Computed values

MgO (space group Fm-3m), Pd on Mg's site, charge 0, spin 1, about Oh symmetry, nucleus: O with 5 Mg at 2.04 to 2.11 Å and 1 Pd at 2.20 Å, 2.2 Å from the atom with the most spin, mean of 6 alike by DD-PBE0 on HSE06 geometries -> isotropic ¹⁷O hyperfine constant A$_{iso}$ -31.5 MHz, ¹⁷O dipolar hyperfine coupling T (A∥ = a$_{iso}$ + 2T) -9.00 MHz, ¹⁷O quadrupolar coupling constant C$_Q$ -2.20 MHz, site spin magnetisation (Voronoi-cell integration) 0.095 electrons
rutile (TiO$_2$), iridium incorporated on the titanium sublattice (IrTi), charge +3, spin 1, about D2h symmetry, nucleus: O with 3 Ti at 1.93 to 2.01 Å, 3.5 Å from the atom with the most spin, mean of 4 alike by DD-PBE0 on HSE06 geometries (remark: the ground state is unsure) -> isotropic ¹⁷O hyperfine constant A$_{iso}$ -0.61 MHz, ¹⁷O dipolar hyperfine coupling T (A∥ = a$_{iso}$ + 2T) -1.16 MHz, site spin magnetisation (Voronoi-cell integration) 0.013 electrons
monoclinic HfO$_2$, vanadium incorporated on the hafnium sublattice, charge +2, spin 1/2, about C1 symmetry, nucleus: O with 1 V at 1.73 Å and 2 Hf at 2.25 to 2.44 Å, 2.58 Å from the atom with the most spin by PBEsol on HSE06 geometries (remark: a lower, rearranged state exists) -> isotropic ¹⁷O hyperfine constant A$_{iso}$ -3.23 MHz, ¹⁷O dipolar hyperfine coupling T (A∥ = a$_{iso}$ + 2T) -4.41 MHz, ¹⁷O quadrupolar coupling constant C$_Q$ -1.24 MHz, site spin magnetisation (Voronoi-cell integration) 0.026 electrons
InGaZnO4 (space group P2/m), Tc incorporated on the Ga sublattice, Ga and Zn ordered in rows, charge 0, spin 2, about Cs symmetry, nucleus: O with 2 Zn at 1.94 to 1.95 Å, 1 Ga at 2.02 Å and 1 Tc at 2.20 Å, 2.2 Å from the atom with the most spin by PBEsol on HSE06 geometries -> isotropic ¹⁷O hyperfine constant A$_{iso}$ -23.6 MHz, ¹⁷O dipolar hyperfine coupling T (A∥ = a$_{iso}$ + 2T) -2.22 MHz, ¹⁷O quadrupolar coupling constant C$_Q$ 0.68 MHz, site spin magnetisation (Voronoi-cell integration) 0.164 electrons
alpha-Al2O3 (space group R-3c), Cl on O's site next to Mg on Al's site, charge +1, spin 1/2, about C1 symmetry, nucleus: O with 3 Al at 1.86 to 2.02 Å, with the most spin by DD-PBE0 on HSE06 geometries (remark: this charge is never the stable one) -> isotropic ¹⁷O hyperfine constant A$_{iso}$ -58.0 MHz, ¹⁷O dipolar hyperfine coupling T (A∥ = a$_{iso}$ + 2T) -113 MHz, ¹⁷O quadrupolar coupling constant C$_Q$ -11.8 MHz, site spin magnetisation (Voronoi-cell integration) 0.716 electrons
4H-SiC (space group P6$_3$mc), interstitial oxygen atom complexed with beryllium incorporated on the silicon sublattice (O$_{i}$–Be$_{Si}$), 4H polytype, charge -1, spin 1/2, on the quasi-cubic site of Si, about Cs symmetry, nucleus: O with 1 C at 1.36 Å, 1 Si at 1.67 Å and 1 Be at 1.78 Å, part of the defect, 1.36 Å from the atom with the most spin by DFT-HSE06 -> isotropic ¹⁷O hyperfine constant A$_{iso}$ -13.6 MHz, ¹⁷O dipolar hyperfine coupling T (A∥ = a$_{iso}$ + 2T) -16.6 MHz, ¹⁷O quadrupolar coupling constant C$_Q$ 8.37 MHz, EFG asymmetry parameter η 0.64, site spin magnetisation (Voronoi-cell integration) 0.084 electrons, s contribution to the site's PAW-sphere spin magnetisation 0.002 electrons
tetragonal SrTiO3 (space group I4/mcm), Ag on Ti's site, charge 0, spin 1/2, about C1 symmetry, nucleus: O with 1 Ti at 1.87 Å, 1 Ag at 2.10 Å and 3 Sr at 2.57 to 2.78 Å, 2.1 Å from the atom with the most spin by DD-PBE0 on HSE06 geometries (remark: this charge is never the stable one; some of the distortion may be the host's own) -> isotropic ¹⁷O hyperfine constant A$_{iso}$ -80.1 MHz, ¹⁷O dipolar hyperfine coupling T (A∥ = a$_{iso}$ + 2T) -34.0 MHz, ¹⁷O quadrupolar coupling constant C$_Q$ -4.99 MHz, site spin magnetisation (Voronoi-cell integration) 0.208 electrons
rutile SnO$_2$ (space group P4$_2$/mnm), tungsten incorporated on the tin sublattice (WSn), charge +1, spin 1/2, about D2h symmetry, nucleus: O with 3 Sn at 2.06 Å, 3.61 Å from the atom with the most spin, mean of 4 alike by DD-PBE0 on HSE06 geometries (remark: sensitive to the k-mesh) -> isotropic ¹⁷O hyperfine constant A$_{iso}$ -1.08 MHz, ¹⁷O dipolar hyperfine coupling T (A∥ = a$_{iso}$ + 2T) 0.23 MHz, ¹⁷O quadrupolar coupling constant C$_Q$ 6.71 MHz, site spin magnetisation (Voronoi-cell integration) 0.001 electrons
monoclinic Ga$_2$O$_3$, sulfur incorporated on the oxygen sublattice (SO), charge +1, spin 1/2, on the O site with 3 Ga at a mean 1.91 Å, about C1 symmetry, nucleus: O with 3 Ga at 1.87 to 2.06 Å, 2.54 Å from the atom with the most spin by r2SCAN on HSE06 geometries (remark: this charge is never the stable one; in a test radical the isotropic part was over 25% off the all-electron value) -> isotropic ¹⁷O hyperfine constant A$_{iso}$ -80.8 MHz, ¹⁷O dipolar hyperfine coupling T (A∥ = a$_{iso}$ + 2T) -42.3 MHz
HfZrO4 (space group Pc), N on O's site next to Ta on Hf's site, polar orthorhombic phase, Hf and Zr in alternate (001) planes, charge +1, spin 1/2, on the O site with 2 Hf and 1 Zr at a mean 2.11 Å, about C1 symmetry, nucleus: O with 2 Hf at 2.03 to 2.16 Å and 1 Zr at 2.15 Å, 2.68 Å from the atom with the most spin by r2SCAN on HSE06 geometries (remark: this charge is never the stable one; in a test radical the isotropic part was over 25% off the all-electron value) -> isotropic ¹⁷O hyperfine constant A$_{iso}$ -14.2 MHz, ¹⁷O dipolar hyperfine coupling T (A∥ = a$_{iso}$ + 2T) -7.31 MHz
monoclinic ZrO2 (space group P21/c), N on O's site next to Sc on Zr's site, charge +1, spin 1/2, on the O site with 3 Zr at a mean 2.09 Å, about C1 symmetry, nucleus: O with 2 Zr at 2.03 to 2.12 Å and 1 Sc at 2.12 Å, 2.65 Å from the atom with the most spin by DD-PBE0 on HSE06 geometries -> isotropic ¹⁷O hyperfine constant A$_{iso}$ -4.50 MHz, ¹⁷O dipolar hyperfine coupling T (A∥ = a$_{iso}$ + 2T) -3.64 MHz, ¹⁷O quadrupolar coupling constant C$_Q$ 0.22 MHz, site spin magnetisation (Voronoi-cell integration) 0.023 electrons
zircon-type ZrSiO$_4$, oxygen vacancy complexed with fluorine incorporated on the oxygen sublattice (VO–FO), charge 0, spin 1/2, about Cs symmetry, nucleus: O with 1 Si at 1.63 Å and 2 Zr at 2.14 to 2.26 Å, 3.05 Å from the atom with the most spin, mean of 2 alike by r2SCAN on HSE06 geometries (remark: this charge is never the stable one; in a test radical the isotropic part was over 25% off the all-electron value) -> isotropic ¹⁷O hyperfine constant A$_{iso}$ -25.8 MHz, ¹⁷O dipolar hyperfine coupling T (A∥ = a$_{iso}$ + 2T) -5.45 MHz
low quartz (SiO$_2$), zirconium incorporated on the silicon sublattice complexed with nitrogen incorporated on the oxygen sublattice (ZrSi–NO), charge +2, spin 1/2, about C1 symmetry, nucleus: O with 2 Si at 1.58 to 1.61 Å, 3.45 Å from the atom with the most spin by DFT-HSE06 -> isotropic ¹⁷O hyperfine constant A$_{iso}$ -1.89 MHz, ¹⁷O dipolar hyperfine coupling T (A∥ = a$_{iso}$ + 2T) -2.52 MHz, ¹⁷O quadrupolar coupling constant C$_Q$ -5.20 MHz, EFG asymmetry parameter η 0.24, site spin magnetisation (Voronoi-cell integration) 0.012 electrons, PAW-sphere p spin population of the atom 0.011 electrons
bixbyite In$_2$O$_3$, zinc incorporated on the indium sublattice complexed with tin incorporated on the indium sublattice (ZnIn–SnIn), charge +1, spin 1/2, on the In site with 6 O at a mean 2.19 Å and the In site with 6 O at a mean 2.19 Å, about C1 symmetry, nucleus: O with 3 In at 2.17 to 2.27 Å, with the most spin by r2SCAN on HSE06 geometries (remark: a lower, rearranged state exists; in a test radical the isotropic part was over 25% off the all-electron value) -> isotropic ¹⁷O hyperfine constant A$_{iso}$ -85.8 MHz, ¹⁷O dipolar hyperfine coupling T (A∥ = a$_{iso}$ + 2T) -106 MHz
B4 ZnO, rhodium incorporated on the zinc sublattice (RhZn), charge 0, spin 3/2, about C3v symmetry, nucleus: O with 3 Zn at 1.96 Å and 1 Rh at 2.14 Å, 2.14 Å from the atom with the most spin by DD-PBE0 on HSE06 geometries -> isotropic ¹⁷O hyperfine constant A$_{iso}$ -20.2 MHz, ¹⁷O dipolar hyperfine coupling T (A∥ = a$_{iso}$ + 2T) -4.72 MHz, ¹⁷O quadrupolar coupling constant C$_Q$ -0.26 MHz, site spin magnetisation (Voronoi-cell integration) 0.134 electrons
alpha-quartz GeO2 (space group P3121), F on O's site next to Y on Ge's site, charge +1, spin 1/2, about C1 symmetry, nucleus: O with 1 Ge at 1.80 Å and 1 Y at 2.63 Å, with the most spin by DD-PBE0 on HSE06 geometries -> isotropic ¹⁷O hyperfine constant A$_{iso}$ -50.6 MHz, ¹⁷O dipolar hyperfine coupling T (A∥ = a$_{iso}$ + 2T) -138 MHz, ¹⁷O quadrupolar coupling constant C$_Q$ -14.7 MHz, site spin magnetisation (Voronoi-cell integration) 0.960 electrons
hexagonal La$_2$O$_3$, oxygen vacancy complexed with aluminum incorporated on the lanthanum sublattice (VO–AlLa), charge -2, spin 1, on the O site with 4 La at a mean 2.39 Å, about C1 symmetry, nucleus: O with 4 La at 2.32 to 2.43 Å, 4.65 Å from the atom with the most spin, mean of 2 alike by DD-PBE0 on HSE06 geometries (remark: the ground state is unsure; probably depends on the cell's size) -> isotropic ¹⁷O hyperfine constant A$_{iso}$ -1.21 MHz, ¹⁷O dipolar hyperfine coupling T (A∥ = a$_{iso}$ + 2T) -2.00 MHz, ¹⁷O quadrupolar coupling constant C$_Q$ 1.06 MHz, site spin magnetisation (Voronoi-cell integration) 0.080 electrons
zircon-type HfSiO$_4$, bismuth incorporated on the hafnium sublattice (BiHf), charge 0, spin 1/2, about D2d symmetry, nucleus: O with 1 Si at 1.63 Å, 1 Hf at 2.20 Å and 1 Bi at 2.21 Å, 2.21 Å from the atom with the most spin, mean of 4 alike by DD-PBE0 on HSE06 geometries -> isotropic ¹⁷O hyperfine constant A$_{iso}$ -65.8 MHz, ¹⁷O dipolar hyperfine coupling T (A∥ = a$_{iso}$ + 2T) -16.8 MHz, ¹⁷O quadrupolar coupling constant C$_Q$ 4.05 MHz, site spin magnetisation (Voronoi-cell integration) 0.099 electrons
cubic Y$_2$O$_3$, hafnium incorporated on the yttrium sublattice complexed with germanium incorporated on the yttrium sublattice (HfY–GeY), charge -1, spin 1/2, on the Y site with 6 O at a mean 2.28 Å and the Y site with 6 O at a mean 2.28 Å, about C1 symmetry, nucleus: O with 1 Ge at 1.95 Å and 3 Y at 2.26 to 2.37 Å, 1.95 Å from the atom with the most spin by DFT-HSE06 -> isotropic ¹⁷O hyperfine constant A$_{iso}$ -5.23 MHz, ¹⁷O dipolar hyperfine coupling T (A∥ = a$_{iso}$ + 2T) -6.78 MHz, ¹⁷O quadrupolar coupling constant C$_Q$ -2.80 MHz, EFG asymmetry parameter η 0.18, site spin magnetisation (Voronoi-cell integration) 0.052 electrons, s contribution to the site's PAW-sphere spin magnetisation 0.001 electrons